DFT results

With r²SCAN, we obtain for Ga1 Gd3 O1 in Pnma a theoretical band gap of 0.00 eV.
Calculations on Ba1 Ru3 Sn6 in Cmcm with r²SCAN yield a theoretical band gap of 0.00 eV.
Calculations on In2 Se2 Te1 in I4_1md with r2SCANh yield a theoretical band gap of 2.33 eV.
With HSE, we obtain for BiGa32Al15O72 in P3 a theoretical band gap of 3.51 eV.
Calculations on Al1 Er2 Ir2 in Immm with r²SCAN (remark: 4f levels left out) yield a theoretical band gap of 0.00 eV.
With HSE, we obtain for Sr2VN3 in C2/c a theoretical band gap of 2.54 eV.
With HSE, we obtain for Au2 Li1 O4 Pd1 in P4_2/mmc a theoretical band gap of 0.00 eV.
With HSE, we obtain for Mg2Ge3O8 in P63mc a theoretical band gap of 4.86 eV.